InHfSbS₅ (P2₁/m, #11) was studied in r2SCAN+rVV10, where its volume equals 26 Å³ per atom. Within r²SCAN, KLaSi (P4/nmm, #129) is found to have a volume of 39 Å³ per atom. Within r2SCAN+rVV10, lead zirconate titanate 50/50 (P4mm, #99) is found to have a volume of 14 Å³ per atom. Within r²SCAN, In₃WO₆ (C222₁, #20) is found to have a volume of 14 Å³ per atom. Cd7Fe23O40 (P1) was studied in r2SCAN+U, where its volume equals 12 Å³ per atom. Within r²SCAN, V₃Fe₈Ni₁₂B₆ (Fm3̄m, #225) is found to have a volume of 10 Å³ per atom. Within r²SCAN, Li₂IrTeSe₅ (P2₁2₁2₁, #19) is found to have a volume of 21 Å³ per atom. Within r²SCAN, ScZrMn3Co (P63mc) is found to have a volume of 16 Å³ per atom. Y₄Ge (I4₁/amd, #141) was studied in r²SCAN, where its volume equals 31 Å³ per atom. Within r²SCAN, ZrTi2C (P-3m1) is found to have a volume of 16 Å³ per atom. TiMnB₄ (Pbam, #55) was studied in r²SCAN, where its volume equals 8 Å³ per atom. Within r²SCAN, Ag₂InAlO₄ (Pbcn, #60) is found to have a volume of 13 Å³ per atom. CaPtH6 (F-43m) was studied in r²SCAN, where its volume equals 11 Å³ per atom. Within r²SCAN, Fe₃Rh₄In (P4/mmm, #123) is found to have a volume of 14 Å³ per atom. Within r2SCAN+U, ZnNi3O4 (P-3m1) is found to have a volume of 9 Å³ per atom. ordered Ba₀.₅Ca₀.₅S (I4₁/amd, #141) was studied in r²SCAN, where its volume equals 28 Å³ per atom.